Computed values

DFT-PBEsol gives a (100) slab of Ga3AsSb2 in I-4m2, #119 (10.6 Å slab) a mean nearest-neighbour distance of 2.544 Å, a geometric slab thickness excluding atomic radii of 9.109 Å and a min. internuclear distance of 2.425 Å. DFT-PBEsol gives titanium-site hafnium (15-fold site) in Nb3Ti7Si6 in P-62m, #189 (site fraction 1/14) a density of states within about 0.4 eV of the Fermi energy of 0.774 states/eV per atom. GFN1-xTB (tight binding) gives Pt2TiS2Se4 in P3m1, #156 a density of states within about 0.4 eV of the Fermi energy of 0.800 states/eV per atom. PET-OMat-S (machine-learned potential) gives a neutral gallium vacancy in GaInNAs in P3m1, #156 (36-atom supercell, elemental reference states) a defect formation energy of 2.9 eV. DFT-PBEsol gives neutral interstitial oxygen in pyrite-type CdSe2 (supercell size: 24 atoms) a max. displacement of host atoms of 0.978 Å. DFT-r2SCAN predicts that a (0001) slab of alpha-B (12.5 Å slab) has a mean nearest-neighbour distance of 1.716 Å, a geometric slab thickness excluding atomic radii of 10.95 Å and a min. internuclear distance of 1.669 Å. DFT-PBE predicts that the (110) surface of HgTe in F-43m (7.0 Å film) has a surface energy per unit area of 0.1 J/m2. PET-OMat-S (machine-learned potential) gives Al7P3Sb2As2 in P1 a K_0 of 66 GPa. DFT-PBEsol predicts that neutral interstitial lithium in TaSiC2 in P63mc, #186 (supercell size: 32 atoms) has a density of states within about 0.4 eV of the Fermi energy of 0.354 states/eV per atom. DFT-PBE gives rock salt ScN in Fm-3m, #225 (remark: doubtful) a polycrystalline shear modulus in the Voigt-Reuss-Hill approximation of 152.1 GPa, an aggregate Young's modulus Y (VRH) of 361.3 GPa, a C11 of 376.3 GPa, a C12 of 101.3 GPa, a C44 of 162.7 GPa and a Poisson's ratio (Hill) of 0.188. SevenNet-l3i5 (machine-learned potential) gives a neutral nitrogen vacancy in willemite-II Si3N4 in I-43d, #220 (56-atom supercell, N-rich conditions) a defect formation energy of 5.2 eV. PW91 predicts that CaZnMn4Se8 in F-43m (remark: not the ground state; doubtful: it includes the strain energy of another functional's geometry) has a mixing enthalpy with respect to Fd-3m ZnMn2Se4 and Fd-3m CaMn2Se4 of 18.20 meV atom⁻¹. DFT-r2SCAN gives a 2D form of Sb2Te3 in R-3m, #166 (3-layer slab) a calculated E_gap of 0.3 eV. When bulk Sb2Te3 (R-3m) is measured, the band gap is 0.3 eV (300 K). PW91 gives AlScBr5Cl in P1, #1 (remark: doubtful: it includes the strain energy of another functional's geometry) a ΔH_f of -1.5 eV/atom. DFT-r2SCAN gives a sheet of GaSe an ionization potential (IP) of 6.0 eV. DFT-PBE predicts that Cu5Pt in P-3m1, #164 (remark: doubtful: it includes the strain energy of another functional's geometry) has a ΔH_f of 0.0 eV/atom.